Simulation summary

According to r2SCAN, trigonal NaCdGaF6 (sodium cadmium gallium fluoride) in No. 163 has an electrons per atom (filled shells, Cd 4d) of 10, a band centre from the valence band top (filled shells, Cd 4d) of -4.30 eV, an electrons per atom (filled shells, Ga 4s) of 0.4, a band centre from the valence band top (filled shells, Ga 4s) of -4.85 eV, an electrons per atom (filled shells, Ga 4p) of 0.5 and a band centre from the valence band top (filled shells, Ga 4p) of -2.65 eV.
According to r2SCAN, orthorhombic Ba-Ir-Ga compound Ba4IrGa3 in No. 25 has an electrons per atom (filled shells, Ga 4p) of 2.8 and a band centre from the Fermi level (filled shells, Ga 4p) of -1.78 eV.